Calculations on GeSe (R-3m) with r²SCAN+rVV10 yield an average QTAIM atomic volume of Ge of 17.4 Å3 and an average QTAIM atomic volume of Se of 30.3 Å3.
With r²SCAN, we obtain for tetragonal Ca2YPd2 (P4/mbm) an average volume per atom of 24.8 A^3/atom.
With r²SCAN, we obtain for BaCu2As4 (Fddd) a calculated band gap of 0.00 eV.
With r²SCAN, we obtain for Ta2Nb3Ru3 (R3m) an average volume per atom of 16.1 A^3/atom.
Calculations on Ti2Ni2PtCuAl2 (P-4m2) with r²SCAN yield an average volume per atom of 13.4 A^3/atom.
With r²SCAN, we obtain for hexagonal LuAuSi (P-6m2) a formation energy per atom of -0.82 eV per atom.
Calculations on cubic MgZrPdAg (F-43m) with r²SCAN yield a nearest-neighbour bond length d(Mg–Ag) of 2.87 angstrom, a nearest-neighbour bond length d(Mg–Pd) of 2.87 angstrom and a nearest-neighbour bond length d(Zr–Pd) of 2.87 angstrom.
With r²SCAN, we obtain for tetragonal LaAg2Zn4 (I4/mmm) a resistivity–mean free path product along the worst axis of 18.4 ×10⁻¹⁶ Ω m².
With r²SCAN + spin-orbit coupling, we obtain for monoclinic BaF4 (P2_1/m) a SOC-induced valence-band spin splitting of 0.00 meV, a valence-band linear Rashba/Dresselhaus spin-splitting coefficient of 0.00 eV Å, a magnitude of the conduction-band spin splitting of 0.00 meV and a k-linear conduction-band spin-splitting coefficient of 0.00 eV Å.
Calculations on orthorhombic CH5FO4PSc (P2_12_12_1) with r²SCAN+rVV10 yield a nearest-neighbour bond length d(H–O) of 0.97 angstrom, a nearest-neighbour bond length d(H–C) of 1.09 angstrom, a nearest-neighbour bond length d(P–O) of 1.53 angstrom and a nearest-neighbour bond length d(Sc–F) of 2.02 angstrom.
Calculations on trigonal BiNi2Te3 (P-3m1) with r²SCAN+rVV10 yield a L* of 83, an a* (CIELAB colour) of 0.00, a CIE b* of 5 and a C* of 5.
With r²SCAN+rVV10, we obtain for C24H24CuN6O14S2 (P-1) a valence band edge splitting ΔE_v between spin channels of 0.27 eV and an opposite-spin conduction band edge above the CBM of 0.38 eV.